Q: What does r²SCAN+U+rVV10 give for Co(H3PO4)2(H2PO4)2 (P-1, No. 2)?
A: The electron DOS effective mass is 19 m_e, the conduction band effective density of states Nc at 300 K is 2e+21 per cm³, the energy of the next same-spin conduction band above the lowest conduction band is 0.99 eV, the exchange splitting between the conduction band minima of the two spin channels is 1.42 eV, the effective mass of holes is 44 m_e and the m*_DOS,h is 11 m_e.

Task: estimate the r²SCAN+U result for LiCaUF8 (lithium calcium uranium fluoride) (I-4, No. 82).
Answer: electron DOS effective mass 25 m_e, conduction band effective density of states Nc at 300 K 3.2e+21 per cm³, energy of the next same-spin conduction band above the lowest conduction band 0.05 eV, exchange splitting between the conduction band minima of the two spin channels 0.67 eV, m*_DOS,h 25 m_e and VB effective density of states at 300 K 3e+21 per cm³

Q: What does DFT (r2SCAN) give for AgAsS2 (C2/c, No. 15)?
A: The electron DOS effective mass is 2.6 m_e, the conduction band effective density of states Nc at 300 K is 1.1e+20 per cm³, the energy separation to the next conduction band is 0.00 eV, the effective mass of holes is 1.2 m_e, the m*_DOS,h is 2.1 m_e and the VB effective density of states at 300 K is 7.5e+19 per cm³.

Task: estimate the r²SCAN+rVV10 result for LiPdH2F8 (P-1, No. 2).
Answer: electron DOS effective mass 6.3 m_e, conduction band effective density of states Nc at 300 K 4e+20 per cm³, energy of the next same-spin conduction band above the lowest conduction band 2.38 eV, exchange splitting between the conduction band minima of the two spin channels 2.23 eV, effective mass of holes 8.2 m_e and m*_DOS,h 10 m_e

Task: estimate the r²SCAN+U result for U3F12·H2O (Cm, No. 8).
Answer: electron DOS effective mass 12 m_e, conduction band effective density of states Nc at 300 K 1e+21 per cm³, energy of the next same-spin conduction band above the lowest conduction band 0.03 eV, exchange splitting between the conduction band minima of the two spin channels 1.04 eV, m*_DOS,h 16 m_e and VB effective density of states at 300 K 1.6e+21 per cm³

Task: estimate the DFT (r2SCAN) result for Sr3SeF3 (R-3, No. 148).
Answer: electron DOS effective mass 1.7 m_e, conduction band effective density of states Nc at 300 K 5.5e+19 per cm³, energy separation to the next conduction band 0.49 eV, effective mass of holes 3.9 m_e, m*_DOS,h 10 m_e and VB effective density of states at 300 K 8.3e+20 per cm³

Task: estimate the DFT (r2SCAN) result for CsIrHF6 (P1, No. 1).
Answer: electron DOS effective mass 21 m_e, conduction band effective density of states Nc at 300 K 2.5e+21 per cm³, energy of the next same-spin conduction band above the lowest conduction band 2.49 eV, exchange splitting between the conduction band minima of the two spin channels 2.14 eV, m*_DOS,h 19 m_e and VB effective density of states at 300 K 2e+21 per cm³

Task: estimate the r²SCAN+U result for VSiO3 (C2/c, No. 15).
Answer: electron DOS effective mass 0.46 m_e, conduction band effective density of states Nc at 300 K 7.9e+18 per cm³, energy of the next same-spin conduction band above the lowest conduction band 0.54 eV, m*_DOS,h 29 m_e, VB effective density of states at 300 K 4e+21 per cm³ and separation of the two highest valence bands in the VBM spin channel 0.04 eV

Task: estimate the DFT (r2SCAN) result for K2TlLaF8 (potassium thallium lanthanum fluoride) (P2/m, No. 10).
Answer: electron DOS effective mass 1.2 m_e, conduction band effective density of states Nc at 300 K 3.4e+19 per cm³, energy separation to the next conduction band 3.30 eV, effective mass of holes 5.7 m_e, m*_DOS,h 7.4 m_e and VB effective density of states at 300 K 5e+20 per cm³

Task: estimate the DFT (r2SCAN) result for CaZnOSe (Cmc21, No. 36).
Answer: electron DOS effective mass 0.26 m_e, conduction band effective density of states Nc at 300 K 3.3e+18 per cm³, energy separation to the next conduction band 1.34 eV, effective mass of holes 0.51 m_e, m*_DOS,h 0.87 m_e and VB effective density of states at 300 K 2e+19 per cm³

Task: estimate the r²SCAN+rVV10 result for C15H11CrNO3 (P-1, No. 2).
Answer: electron DOS effective mass 9.0 m_e, conduction band effective density of states Nc at 300 K 6.8e+20 per cm³, energy separation to the next conduction band 0.04 eV, effective mass of holes 23 m_e, m*_DOS,h 11 m_e and VB effective density of states at 300 K 8.9e+20 per cm³

Task: estimate the DFT (r2SCAN) result for the Y-Nb-Rh-Bi compound YNbRh2Bi2 (Pmn21, No. 31).
Answer: electron DOS effective mass 1.6 m_e, conduction band effective density of states Nc at 300 K 5.1e+19 per cm³, energy separation to the next conduction band 0.00 eV, effective mass of holes 0.65 m_e, m*_DOS,h 1.1 m_e and VB effective density of states at 300 K 2.8e+19 per cm³

Q: What does DFT (r2SCAN) give for strontium zirconium trioxide (Cmcm, No. 63)?
A: The electron DOS effective mass is 0.87 m_e, the conduction band effective density of states Nc at 300 K is 2e+19 per cm³, the energy separation to the next conduction band is 0.09 eV, the effective mass of holes is 2.6 m_e, the m*_DOS,h is 4.7 m_e and the VB effective density of states at 300 K is 2.6e+20 per cm³.

Task: estimate the r²SCAN+U result for La2CuFeO6 (lanthanum copper iron oxide) (P21/c, No. 14).
Answer: electron DOS effective mass 1.7 m_e, conduction band effective density of states Nc at 300 K 5.4e+19 per cm³, energy of the next same-spin conduction band above the lowest conduction band 0.00 eV, exchange splitting between the conduction band minima of the two spin channels 1.68 eV, effective mass of holes 0.63 m_e and m*_DOS,h 1.1 m_e

Q: What does DFT (r2SCAN) give for Na3Ca3InP4 (sodium calcium indium phosphide) (P63mc, No. 186)?
A: The electron DOS effective mass is 0.40 m_e, the conduction band effective density of states Nc at 300 K is 6.3e+18 per cm³, the energy separation to the next conduction band is 0.66 eV, the effective mass of holes is 0.56 m_e, the m*_DOS,h is 0.68 m_e and the VB effective density of states at 300 K is 1.4e+19 per cm³.

Task: estimate the DFT (r2SCAN) result for LaGaOS2 (Pbcm, No. 57).
Answer: electron DOS effective mass 0.94 m_e, conduction band effective density of states Nc at 300 K 2.3e+19 per cm³, energy separation to the next conduction band 0.37 eV, effective mass of holes 1.5 m_e, m*_DOS,h 3.0 m_e and VB effective density of states at 300 K 1.3e+20 per cm³

Q: What does r²SCAN+rVV10 give for Y2Ag2TeSe3 (Cm)?
A: The electron DOS effective mass is 0.50 m_e, the conduction band effective density of states Nc at 300 K is 8.8e+18 per cm³, the energy separation to the next conduction band is 0.32 eV, the effective mass of holes is 0.49 m_e, the m*_DOS,h is 0.47 m_e and the VB effective density of states at 300 K is 8.1e+18 per cm³.

Task: estimate the r²SCAN+U result for Sr4Ti3MoO12 (C2/m).
Answer: electron DOS effective mass 1.3 m_e, conduction band effective density of states Nc at 300 K 3.6e+19 per cm³, energy of the next same-spin conduction band above the lowest conduction band 0.61 eV, effective mass of holes 2.8 m_e, m*_DOS,h 8.1 m_e and VB effective density of states at 300 K 5.8e+20 per cm³

Task: estimate the r²SCAN+rVV10 result for C10H10Cu2O12 (P21/c).
Answer: electron DOS effective mass 9.6 m_e, conduction band effective density of states Nc at 300 K 7.4e+20 per cm³, energy of the next same-spin conduction band above the lowest conduction band 0.00 eV, effective mass of holes 32 m_e, m*_DOS,h 17 m_e and VB effective density of states at 300 K 1.7e+21 per cm³

Q: What does DFT (r2SCAN) give for Na3Pb2US6 (sodium lead uranium sulfide) (C2/m, No. 12)?
A: The electron DOS effective mass is 19 m_e, the conduction band effective density of states Nc at 300 K is 2.1e+21 per cm³, the energy of the next same-spin conduction band above the lowest conduction band is 0.00 eV, the effective mass of holes is 29 m_e, the m*_DOS,h is 23 m_e and the VB effective density of states at 300 K is 2.7e+21 per cm³.

Q: What does DFT (r2SCAN) give for Cs2SnGe3O9 (P63/m, No. 176)?
A: The electron DOS effective mass is 0.39 m_e, the conduction band effective density of states Nc at 300 K is 6e+18 per cm³, the energy separation to the next conduction band is 1.81 eV, the effective mass of holes is 4.0 m_e, the m*_DOS,h is 7.7 m_e and the VB effective density of states at 300 K is 5.4e+20 per cm³.

Q: What does r²SCAN+rVV10 give for Ba2TeS (P63/mmc)?
A: The electron DOS effective mass is 1.2 m_e, the conduction band effective density of states Nc at 300 K is 3.4e+19 per cm³, the energy separation to the next conduction band is 0.34 eV, the effective mass of holes is 0.99 m_e, the m*_DOS,h is 1.5 m_e and the VB effective density of states at 300 K is 4.6e+19 per cm³.

Q: What does DFT (r2SCAN) give for K2Sc2SnO6 (potassium scandium tin oxide) (C2/m, No. 12)?
A: The electron DOS effective mass is 0.59 m_e, the conduction band effective density of states Nc at 300 K is 1.1e+19 per cm³, the energy separation to the next conduction band is 1.04 eV, the effective mass of holes is 3.5 m_e, the m*_DOS,h is 5.6 m_e and the VB effective density of states at 300 K is 3.3e+20 per cm³.

Q: What does r²SCAN+U give for Li4CoSnO6 (lithium cobalt tin oxide) (C2, No. 5)?
A: The electron DOS effective mass is 8.8 m_e, the conduction band effective density of states Nc at 300 K is 6.5e+20 per cm³, the energy of the next same-spin conduction band above the lowest conduction band is 0.06 eV, the effective mass of holes is 4.6 m_e, the m*_DOS,h is 5.2 m_e and the VB effective density of states at 300 K is 2.9e+20 per cm³.

Q: What does DFT (r2SCAN) give for NbSb3O8 (Pc)?
A: The electron DOS effective mass is 0.74 m_e, the conduction band effective density of states Nc at 300 K is 1.6e+19 per cm³, the energy separation to the next conduction band is 0.31 eV, the effective mass of holes is 3.9 m_e, the m*_DOS,h is 6.4 m_e and the VB effective density of states at 300 K is 4.1e+20 per cm³.

Q: What does DFT (r2SCAN) give for CaPbZn2F8 (calcium lead zinc fluoride) (I-4, No. 82)?
A: The electron DOS effective mass is 6.3 m_e, the conduction band effective density of states Nc at 300 K is 4e+20 per cm³, the energy separation to the next conduction band is 1.10 eV, the effective mass of holes is 4.7 m_e, the m*_DOS,h is 7.9 m_e and the VB effective density of states at 300 K is 5.6e+20 per cm³.

Q: What does DFT (r2SCAN) give for CaRu(BO3)2 (R-3, No. 148)?
A: The electron DOS effective mass is 7.2 m_e, the conduction band effective density of states Nc at 300 K is 4.8e+20 per cm³, the energy of the next same-spin conduction band above the lowest conduction band is 0.08 eV, the effective mass of holes is 9.1 m_e, the m*_DOS,h is 11 m_e and the VB effective density of states at 300 K is 8.5e+20 per cm³.

Q: What does DFT (r2SCAN) give for NaY(NH2)4 (Cc, No. 9)?
A: The electron DOS effective mass is 0.47 m_e, the conduction band effective density of states Nc at 300 K is 8e+18 per cm³, the energy separation to the next conduction band is 1.25 eV, the effective mass of holes is 7.2 m_e, the m*_DOS,h is 8.5 m_e and the VB effective density of states at 300 K is 6.2e+20 per cm³.

Q: What does DFT (r2SCAN) give for BaBeNpN3 (barium beryllium neptunium nitride) (P-1, No. 2)?
A: The electron DOS effective mass is 0.76 m_e, the conduction band effective density of states Nc at 300 K is 1.7e+19 per cm³, the energy of the next same-spin conduction band above the lowest conduction band is 0.34 eV, the exchange splitting between the conduction band minima of the two spin channels is 0.46 eV, the effective mass of holes is 8.5 m_e and the m*_DOS,h is 6.9 m_e.

Q: What does DFT (r2SCAN) give for KYP2O6 (C2/c)?
A: The electron DOS effective mass is 1.2 m_e, the conduction band effective density of states Nc at 300 K is 3.2e+19 per cm³, the energy separation to the next conduction band is 0.52 eV, the effective mass of holes is 4.0 m_e, the m*_DOS,h is 5.8 m_e and the VB effective density of states at 300 K is 3.5e+20 per cm³.

Q: What does r²SCAN+rVV10 give for RbAs2Se4 (P-1)?
A: The electron DOS effective mass is 1.1 m_e, the conduction band effective density of states Nc at 300 K is 2.9e+19 per cm³, the energy separation to the next conduction band is 0.21 eV, the effective mass of holes is 1.1 m_e, the m*_DOS,h is 1.9 m_e and the VB effective density of states at 300 K is 6.3e+19 per cm³.

Q: What does DFT (r2SCAN) give for Li2PbNpO6 (lithium lead neptunium oxide) (R3, No. 146)?
A: The electron DOS effective mass is 1.4 m_e, the conduction band effective density of states Nc at 300 K is 4.3e+19 per cm³, the energy of the next same-spin conduction band above the lowest conduction band is 0.76 eV, the m*_DOS,h is 35 m_e, the VB effective density of states at 300 K is 5.2e+21 per cm³ and the separation of the two highest valence bands in the VBM spin channel is 0.44 eV.